Simulation summary

1. Mo(110), with half a layer of O in threefold hollows (2×1), surface O atom (bonded to 3 Mo, and to Si of the adsorbate; 0.2 Å above the adsorbate-free surface's top heavy atom; one of 2 alike) beside reacted trisilylamine (split into H6NSi3 (on Mo and O) and 3 × H (on Mo)), coverage 0.89 per nm²: r2SCAN+rVV10 (remark: other products may be lower) shortest O–Mo bond length 2.09 angstrom, max. O-Mo bond distance 2.25 angstrom, length of the O-Si bond to the adsorbed species 1.69 angstrom